Computed values

Compound  Case  Functional  Remark  Core-level Zr 3d binding-energy shift (relative to the perfect crystal) [eV]
baddeleyite (ZrO2)  nitrogen interstitial defect, charge +1, atom: Zr with 7 O at 2.07 to 2.33 Å and 1 N at 2.47 Å, 2.5 Å from the defect  PBEsol ΔSCF on r2SCAN geometries  such values missed their lab check, which had only other elements  0.08